Relaxed structures from a DFT study of Zn on Al's site next to Zn on Al's site in AlN (P63mc)

They can include metastable forms, forms that only their symmetry keeps from distorting, and reference structures, such as a clean host or a free molecule. Many lattices were held, and may come from another functional. Learned potentials proposed many of the starting structures, and made any amorphous part.

A supercell with the defect (78 Al, 80 N and 2 Zn atoms, net moment 2 μB), relaxed in HSE06:
160
Lattice="-12.4285 0 0 6.2142 -5.3817 9.9579 -1.5536 13.4542 0" pbc="T T T"
Al -7.759 4.493 0.005
Al -4.667 4.483 0.002
Al -9.312 7.163 0.004
Al -6.215 7.176 0.004
Al -3.12 7.156 -0.001
Al -1.566 9.778 0.001
Al -3.184 12.591 0.002
N -7.756 -0.894 1.901
N -4.661 -0.892 1.9
N -1.565 -0.889 1.901
N -9.311 1.805 1.9
N -6.213 1.794 1.898
N -3.11 1.798 1.899
N -0.008 1.807 1.901
N -10.874 4.483 1.899
N -7.76 4.49 1.907
N -4.661 4.483 1.9
N -1.558 4.488 1.899
N -9.314 7.166 1.906
N -6.213 7.175 1.906
N -3.109 7.168 1.899
N 0.002 7.17 1.899
N -1.554 9.849 1.901
N -10.868 9.852 1.9
N -7.766 9.867 1.899
N -4.66 9.867 1.899
N -10.871 -0.894 2.083
Al -7.763 0.901 2.491
Al -4.661 0.901 2.49
Al -1.556 0.911 2.492
Al -10.874 0.963 2.488
Al -9.315 3.599 2.491
Al -6.211 3.586 2.491
Al -3.108 3.591 2.491
Al -0.004 3.602 2.491
Al -10.872 6.275 2.49
Al -7.761 6.279 2.51
Al -4.662 6.274 2.493
Al -1.554 6.278 2.49
Al -9.311 8.959 2.489
Al -6.214 8.97 2.49
Al -3.119 8.956 2.491
Al 0.01 8.959 2.493
Al -10.819 11.628 2.489
Al -1.605 11.629 2.49
Al -7.759 11.66 2.49
Al -4.674 11.658 2.49
N -9.319 -1.793 4.386
N -6.212 -1.789 4.388
N -3.104 -1.788 4.385
N -0.002 -1.796 4.384
N -7.766 0.9 4.389
N -4.658 0.897 4.388
N -1.552 0.9 4.387
N 1.552 0.901 4.385
N -9.324 3.587 4.386
N -6.208 3.583 4.386
N -3.103 3.587 4.389
N 0 3.591 4.39
N -7.761 6.282 4.417
N -4.654 6.276 4.389
N -1.55 6.278 4.386
N 1.553 6.277 4.386
N -9.32 8.976 4.383
N -6.211 8.979 4.387
N -3.105 8.969 4.386
N 0.002 8.969 4.39
Al -7.762 -0.892 4.98
Al -4.659 -0.895 4.981
Al -1.557 -0.89 4.98
Al 1.553 -0.896 4.973
Al -9.317 1.796 4.982
Al -6.209 1.792 4.983
Al -3.107 1.795 4.98
Al -0.004 1.8 4.98
Al -7.764 4.471 4.989
Al -4.659 4.481 4.978
Al -1.553 4.486 4.981
Al 1.556 4.487 4.982
Al -9.33 7.183 4.989
Al -6.195 7.187 4.996
Al -3.101 7.173 4.98
Al 0.001 7.172 4.982
Al -7.768 9.869 4.977
Al -4.656 9.872 4.98
Al -1.552 9.859 4.982
Al 1.555 9.863 4.983
N -6.22 -3.576 6.872
N -3.086 -3.561 6.872
N 0.001 -3.585 6.877
N 3.096 -3.567 6.878
N -7.771 -0.895 6.876
N -4.655 -0.9 6.879
N -1.545 -0.889 6.875
N 1.547 -0.897 6.87
N -6.202 1.772 6.88
N -3.102 1.788 6.878
N 0.001 1.795 6.877
N 3.095 1.773 6.877
N -7.765 4.365 6.872
N -4.654 4.472 6.874
N -1.552 4.482 6.881
N 1.552 4.483 6.882
N -6.1 7.243 6.883
N -3.081 7.178 6.873
N -0.012 7.177 6.877
N 3.011 7.237 6.87
Zn -7.761 6.28 7.339
Al -6.215 -1.787 7.468
Al -3.096 -1.782 7.472
Al 0 -1.794 7.468
Al 3.102 -1.783 7.466
Al -7.768 0.898 7.465
Al -4.652 0.89 7.47
Al -1.549 0.9 7.47
Al 1.546 0.891 7.468
Al -6.204 3.568 7.468
Al -3.102 3.581 7.471
Al 0.001 3.588 7.47
Al 3.099 3.569 7.468
Al -4.624 6.269 7.462
Al -1.548 6.277 7.471
Al 1.539 6.282 7.468
Al -6.201 9.01 7.461
Al -3.106 8.969 7.465
Al 0.001 8.97 7.464
Al 3.098 8.988 7.467
N -1.554 -4.485 9.369
N 1.552 -4.481 9.368
N 4.65 -4.466 9.372
N -4.665 -4.347 9.352
N -6.226 -1.769 9.367
N -3.092 -1.771 9.371
N 0 -1.795 9.368
N 3.101 -1.784 9.367
N -4.653 0.893 9.371
N -1.545 0.896 9.368
N 1.544 0.888 9.368
N 4.656 0.901 9.368
N -6.206 3.569 9.372
N -3.094 3.563 9.371
N 0 3.584 9.37
N 3.085 3.557 9.37
N -4.552 6.206 9.353
N -1.542 6.275 9.37
N 1.524 6.277 9.37
N 4.546 6.211 9.536
Zn -6.177 7.201 9.739
Al -6.227 -3.561 9.955
Al -3.096 -3.565 9.955
Al -0.002 -3.587 9.955
Al 3.096 -3.573 9.956
Al -4.658 -0.899 9.956
Al 4.654 -0.888 9.956
Al -6.208 1.778 9.956
Al -4.646 4.459 9.956
Al -1.553 4.481 9.955
Al 1.549 4.483 9.955
Al -3.09 7.172 9.956
Al -0.012 7.179 9.957
